Crystal & Case & Functional & Remark & log10 of net reaction events per site per second at 150 °C, disregarding competing reactions & log10 of net reaction events per site per second at 250 °C, disregarding competing reactions & log10 of net reaction events per site per second at 350 °C, disregarding competing reactions \\
\hline
OH-terminated amorphous SiO$_2$ (4.1 OH nm⁻²) & reaction [C2F3O2]* + Mo(CO)6 → [C2F3O2]Mo(CO)5* + CO at a full inhibitor layer of CF3COOH (bound by CF3COOH + OH* → C2O2F3* + H2O; 3.4 per nm²), less one molecule per cell,, 1.45 nm² cell, gas at 10 Pa & transition-state theory on rev-vdW-DF2//r²SCAN+rVV10 & not checked against measurements; an unconfirmed saddle; one patch of a glass that a learned potential made; the separated products may be too high; the slab has a lower form; with estimated vibrations & -11.8 & -9.5 & -7.9 \\